DFT results

According to r2SCAN, a neutral hafnium vacancy defect in HfOZr2 (Pnna) (32-atom simulation cell, with respect to the elemental phases) has a formation energy of 2.96 eV.
At the r²SCAN+rVV10 level, a neutral O vacancy (2-fold site) in K2WO3S (C2/m) (28-atom cell, from the pure elements) (remark: doubtful: it includes the strain energy of another functional's geometry) shows a formation energy of 5.26 eV.
According to HSE06, neutral arsenic on the aluminum site (site 2 of 2) in Al3As3In2P2 (C2) (30-atom simulation cell, with respect to the elemental phases) has a formation energy of 2.88 eV.
At the AM05 level, a neutral palladium vacancy defect (12-fold site) in Ge2La2Pd5 (P4/mmm) (36-atom simulation cell, with respect to the elemental phases) (remark: doubtful: it includes the strain energy of another functional's geometry) shows a formation energy of 1.24 eV.
According to r2SCAN, a neutral platinum vacancy defect (site 1 of 3) in Pt3Sr (R-3m) (36-atom host supercell, Sr-rich regime) has a formation energy of 1.20 eV.
At the mBEEF level, neutral rhodium on the platinum site in Fe4PtRh (F-43m) (24-atom simulation cell, with respect to the elemental phases) shows a formation energy of 0.73 eV.
At the SevenNet-0 (machine-learned potential) level, a neutral nickel vacancy defect (4-fold site) in CuNi5Te8 (I-4m2) (28-atom simulation cell, with respect to the elemental phases) shows a formation energy of -0.02 eV.
At the TM level, a neutral oxygen vacancy defect in BaO6PdSb (P312) (27-atom simulation cell, with respect to the elemental phases) (remark: doubtful: it includes the strain energy of another functional's geometry) shows a formation energy of 0.87 eV.
At the PBEsol level, neutral indium on the gallium site (next to 4 Sb) in Ga3InP2Sb2 (P-4m2) (32-atom simulation cell, with respect to the elemental phases) shows a formation energy of 0.40 eV.
At the MACE-MPA-0 (machine-learned potential) level, neutral iron on the magnesium site in FeGa2Ir2MgTi2 (P-4m2) (32-atom simulation cell, with respect to the elemental phases) shows a formation energy of -0.24 eV.
According to optB88-vdW, a neutral O vacancy (next to 2 B) in SrBPO5 (P3121) (24-atom cell, from the pure elements) (remark: doubtful: it includes the strain energy of another functional's geometry) has a formation energy of 6.38 eV.
According to PBEsol, a neutral oxygen vacancy defect (next to 1 Hf, 1 Ti and 1 W) in Hf2O8TiW (C2) (36-atom simulation cell, with respect to the elemental phases) (remark: doubtful) has a formation energy of 5.59 eV.
At the WC level, neutral niobium on the titanium site (site 2 of 2) in C5HfNb2Ti2 (R3m) (40-atom simulation cell, with respect to the elemental phases) (remark: doubtful: it includes the strain energy of another functional's geometry) shows a formation energy of 0.41 eV.
At the PBEsol level, a neutral hydrogen interstitial in BaN2Ti (P4/nmm) (32-atom simulation cell, with respect to the elemental phases) shows a formation energy of 0.49 eV.
At the r2SCAN level, a neutral Mo-on-W antisite in WMo7 (P4/mmm) (32-atom cell, W-rich) shows a formation energy of 0.02 eV.
According to r2SCAN, a neutral molybdenum interstitial in C2MoTa2V (P3m1) (24-atom simulation cell, with respect to the elemental phases) (remark: doubtful) has a formation energy of 5.88 eV.